Calculations on NaYZnN2 (space group I4mm, no. 107) with PBE (remark: doubtful) yield a mean electronic relative permittivity of 7.269.
With PBEsol, we obtain for the (10-10) surface of wurtzite ZnS (space group P63mc) (6.6 Å film) an electron affinity of 3.61 eV. As measured, ZnS (phase not stated) has an electron affinity of 3.82 eV (300 K).
With PBEsol, we obtain for the point defect Te_In^{0} in a sheet of GeIn2Te4 (28-atom cell, from the pure elements) (remark: doubtful: the cell's symmetry or starting geometry may have kept it from a lower structure) a formation energy of 0.86 eV.
With MACE-MPA-0 (machine-learned potential), we obtain for a neutral Al vacancy (site 2 of 3) in Ag2Al5 (space group R-3m) (28-atom cell, Ag-rich) a formation energy of 0.70 eV.
Calculations on the point defect Co_Fe in ilmenite TiFeO3 (1 in 8) with HSEsol yield a net spin moment of the cell of 31 μB and a largest spin moment on one atom of 3.440 μB.
With LDA, we obtain for CsPbBrCl2 (space group Pmn21, no. 31) a formation energy of -1.67 eV/atom.
With PBE, we obtain for Sr2ZrTiO6 (space group P4/mmm) (remark: doubtful: it includes the strain energy of another functional's geometry) a formation energy of -3.17 eV/atom.
Calculations on ordered EuSe0.25S0.75 (space group Pm-3m, no. 221) with PBEsol yield a formation energy of -2.21 eV/atom.